DFT results

Q: What does DFT (PBEsol) give for indium on the ruthenium site at the prism-plane a-type edge dislocation in hexagonal ruthenium (Ru) (P6₃/mmc, hexagonal) (Burgers vector 1/3⟨11-20⟩, line along [0001], glide plane (1-100), one defect per 8.5 Å of line)?
A: The dNN(In) in the bulk is 2.7 Å and the q_Löwdin(In), bulk is -0.68 e.

Task: estimate the DFT (r2SCAN) result for In_i in amorphous Si₂N₂O (charge +1, mean over cells' lowest sites) (remark: this method missed its lab check; a learned potential made the glass).
Answer: nearest-neighbor distance of In 2.49 Å

Q: What does DFT (r2SCAN) give for In replacing Ti at the I2 fault, (0001) plane, in hexagonal titanium (Ti) (P6₃/mmc, hexagonal)?
A: The nearest-neighbour distance of In at the site closest to the fault plane is 2.947 Å, the dNN(In) far from the fault is 2.921 Å and the ΔV_rel at a site remote from the fault plane is 3.7 Å3.

Task: estimate the DFT (r2SCAN) result for interstitially incorporated In in H-containing amorphous SiOCN (11% H) (charge +2, mean over cells' lowest sites) (remark: this method missed its lab check; the glass is a bond-switching model; charge or spin leaves the guest in some cells).
Answer: nearest-neighbor distance of In 2.40 Å

Q: What does DFT (r2SCAN) give for In_i in amorphous Ta₂O₅ (charge +1, mean over cells' lowest sites) (remark: this method missed its lab check; a learned potential made the glass)?
A: The nearest-neighbor distance of In is 2.36 Å.

Task: estimate the DFT (r2SCAN) result for In on Si's site at the perfect 60° dislocation in Si (Fd-3m) (Burgers vector 1/2⟨110⟩, line along ⟨110⟩, glide plane (111), core structure: glide set, with a 5/7 ring and its core atoms paired along the line, one defect per 15.4 Å of line).
Answer: shortest interatomic distance from In in the bulk crystal (charge state -1) 2.51 Å and Lowdin charge of In, bulk defect in charge state -1 -0.07 e